Computed values

We ran SevenNet-0 (machine-learned potential) on Sc4P2SbAsO16 (Immm) and found that its incompressibility is 185 GPa.
When Hg5O4Cl2 (Ibam) is calculated with r²SCAN+D4, the computed largest energy gap near the Fermi level is 0.605 eV and the computed energy separation between the highest filled and lowest empty states is 0.605 eV.
When the (110) surface of ZnNbSc2 (No. 123) (6.5 Å thick film) is calculated with HSE03, the DOS within ~0.2 eV of EF is 0.830 states/eV per atom.
We ran optB88-vdW on a Fe atom occupying a W lattice site (6-fold site) in WNbS3Te (No. 25) (dopant: Fe, 12.5%) and found that its DOS within ~0.4 eV of EF is 0.368 states/eV per atom.
We ran HSE06 on a sheet of MnGeCl4 (No. 12) (layer number N = 1) and found that its net magnetic moment μ is 0.83 μB per atom.
When Al8IrCu7O16 (No. 12) (pair arrangement: intermediate) is calculated with PET-OMat-S (machine-learned potential), the pairwise interaction energy ΔE_int (positive = repulsive) is 0.045 eV.
When Sc3GeTe2 (Fddd) is calculated with GGA-PBEsol, the DOS within ~0.4 eV of EF is 0.411 states/eV per atom.
We ran GGA-PBEsol on a Pt atom occupying an Ir lattice site (13-fold site) in Ir6MnTi5 (No. 71) (1 of 12 replaced) and found that its energy of substitution is -0.10 eV.
When a N atom occupying a P lattice site (next to 3 Nb and 3 Ta) in MoNbTaP3 (No. 156) (1 of 12 replaced) is calculated with MS1, the energy of substitution is 1.31 eV.
When a Cd atom occupying a Cu lattice site in TaCr3Cu2S8 (No. 10) (1 of 4 replaced) is calculated with r²SCAN (remark: not the ground state), the energy of substitution is -0.30 eV.
When ordered PbSe0.25Te0.25S0.5 (No. 65) is calculated with SevenNet-0 (machine-learned potential), the volume is 30.0 Å³/atom.
When a sheet of Sb6S4Se2Te3 is calculated with HSE06, the computed largest energy gap near the Fermi level is 1.027 eV and the computed energy separation between the highest filled and lowest empty states is 1.027 eV.
We ran r²SCAN on SnHgSr (No. 36) and found that its lattice constant a is 4.930 Å, its unit-cell edge length b is 8.537 Å and its c-axis lattice parameter is 8.361 Å.
We ran GGA-PBEsol on Co3Fe2 (No. 166) and found that its lattice constant a is 3.938 Å, its c-axis lattice parameter is 12.10 Å, its crystallographic density Dx is 8.847 g/cc, its nearest-neighbor distance averaged over all atoms is 2.395 Å and its minimum distance between any two atoms is 2.389 Å.
When a Co atom occupying a Ni lattice site in NiLaSrO4 (No. 107) (1 of 5 replaced) is calculated with r²SCAN, the net spin magnetic moment per cell is 4 μ_B and the max. atomic spin moment ms is 0.998 μ_B.
We ran SCAN+rVV10 on the (100) surface of LaRhGa3 (I4mm) (8.6 Å film) and found that its computed band-gap energy is 0.00 eV.